| formula | symmetry | system | theory | remark | result |
|---|---|---|---|---|---|
| H interstitial in amorphous In-Ga-Mg-O (In:Ga:Mg = 1:1:1) | - | charge -1 (hydroxyl), O–Mg bond lengths 1.96 and 2.11 Å, O–In 2.18 Å, H to next O 2.1 Å | r2SCAN meta-GGA | a learned potential made the glass; this method's wavenumbers just missed their lab check | harmonic O–H bond-stretching wavenumber 3713 1/cm; interatomic distance of the O–H bond 0.966 Å; net charge on H by Bader partitioning 0.58 e |
| ordered Hf0.5Zr0.5O2 | Pc | substitutional Au on the Hf site, polar orthorhombic phase, Hf and Zr in alternate (001) planes, charge -2, spin 1/2, about C1 symmetry, nucleus: Zr with 7 O at 2.05 to 2.23 Å, 3.44 Å from the atom with the most spin | DD-PBE0 on HSE06 geometries | - | atomic spin population (Voronoi partitioning) 0.000 electrons |
| gas-phase ligand exchange Cu(P(CH3)3)Cp + AlCl3 → Cu(P(CH3)3)Cl + AlCpCl2 | - | - | ωB97X-D3(BJ) | - | ΔS_rxn at 298 K and 1 bar 7.3 J/(mol K); ΣZPE(products) − ΣZPE(reactants) 3.7 kJ mol⁻¹ |
| adsorbed SiF3CH3 on Si–Ti-terminated C54-TiSi2(131) (lattice constants ordered a < b < c) | - | - | optB88-vdW//rev-vdW-DF2 | the same calculation in rev-vdW-DF2 missed its lab check on binding energies | ΔG_ads (harmonic approximation, 200 °C, 10 Pa) 0.32 eV; ΔG_ads (harmonic approximation, 300 °C, 10 Pa) 0.55 eV; ΔG_ads (harmonic approximation, 400 °C, 10 Pa) 0.79 eV |
| amorphous In-Ga-Zn oxide (In:Ga:Zn = 2:1:3) | - | Zn atom (bonded to 4 O; 3.93 Å from the defect) at an O vacancy holding two H (charge +2; as one H on metal and a hydroxyl; the missing O was bonded to 4 In; nearest metals In at 2.2 Å, In at 2.2 Å, In at 2.5 Å, Zn at 3.0 Å and In at 3.1 Å) | LAK on r2SCAN geometries | such values missed their lab check; a learned potential made the glass; includes a lasting rearrangement of the glass | ⁶⁷Zn quadrupole coupling constant (C_Q) -12.6 MHz |
| w-aluminum nitride | - | defect pair of substitutional Ca on the Al site and substitutional O on the N site, charge +1, spin 1/2, about C1 symmetry, nucleus: Al with 4 N at 1.85 to 1.90 Å, 1.9 Å from the atom with the most spin | r2SCAN on HSE06 geometries | - | aluminum-27 nuclear quadrupole coupling eQV_zz/h 5.45 MHz; atomic spin population (Voronoi partitioning) -0.006 electrons |
| Si(111), with one H on each top Si atom | - | etch step (*Si)SiI3 + I2(g) → *SiI + SiI4(g) (I2 breaking the last Si-Si back bond; once the site has reacted with 2 HI), 1.15 nm² cell | rev-vdW-DF2//r2SCAN+rVV10 | not checked against measurements; may include the relief of strain in an etched pit; other bonds change too | ΔE_rxn with reactants and products at infinite separation -1.41 eV; final-state energy relative to the separated reactants (products still adsorbed) -1.72 eV; desorption energy of the gas-phase product 0.31 eV |
| monoclinic HfO2 | P21/c | In on Hf's site next to interstitial Li, charge +1, spin 1/2, about C1 symmetry | r2SCAN on HSE06 geometries | - | total spin population on the Hf atoms -0.04 electrons; total spin population on the In atoms 0.00 electrons; total spin population on the Li atoms 0.00 electrons; total spin population on the O atoms 1.04 electrons |
| aqueous oxidation of the Si-H bond of SiH(GeH3)2-H (a SiGe cluster model) by H2O2 with HF | - | nonconcerted oxidation, 3 additional explicit H₂O, 1 M preformed etchant complex | ωB97M-V/C-PCM//B3LYP-D4 | this method missed its lab check; the change with temperature is unreliable | per-bond log10 TST rate (rate in s⁻¹) for 1 M preassociated etchant at T = 80 °C -10.1 |
| α-cristobalite SiO2 (101) with silanol number α_OH = 4.9 nm⁻² (single silanols) | - | C atom (in C8H24GeO2SbSi2; bonded to 3 H and Si; one of 6 alike) of the adsorbed product of the step O-Ge(OMe)3* + Sb(SiMe3)3 → O-Ge(OMe)2(Sb(SiMe3)2)* + SiMe3(OMe) (earlier: Ge(OMe)4 binds at O-H and loses OMe as MeOH), surface coverage 0.61 nm⁻² | PBEsol ΔSCF on r2SCAN+rVV10 geometries | not checked against measurements; the product may have lower forms; less sure, as electrons probably drifted into a level that the hole pulls down | core-level C 1s binding-energy shift (relative to C bonded to 3 H and Si in gaseous Sb(SiMe3)3) 0.15 eV |
| a free-standing (100) film of 8 cation layers cut from rock salt (Fm-3m) ZnO | - | 2×2 cell, with 4 H2O taken up on each face per 36 Å² cell | one-shot HSE06 on r2SCAN+rVV10 orbitals and geometries | the same calculation in r2SCAN+rVV10 missed its lab check | E_surf (mean of both faces, relative to the crystal and free H2O at 0 K) -0.39 J m⁻²; mean H2O uptake energy per molecule, relative to the adsorbate-free film (negative if downhill) -0.590 eV |
| amorphous Ga-Zn-O with Ga:Zn = 1:1 | - | O atom (neighbours Ga at 1.86 Å (which has 4 O), Ga at 1.89 Å (4 O), Zn at 1.97 Å (4 O)), pristine structure from quench run 8, 1 eV line broadening, absolute energy scale set by the measured peak of ZnO | LAK with a full core hole on r2SCAN geometries | such values missed their lab check; a learned potential made the glass | rising-edge energy at 0.25 Mb in the O K-edge absorption spectrum 532.58 eV; centroid energy of the O K-edge absorption spectrum between 528 and 548 eV 538.39 eV; O K-edge NEXAFS peak position (1st of 4) 534.0 eV; O K-edge NEXAFS peak energy (2nd peak out of 4) 536.2 eV; photon energy at the 3rd of 4 O K-edge absorption maxima 542.8 eV; photon energy of the 4th of 4 absorption maxima at the oxygen K edge 546.3 eV |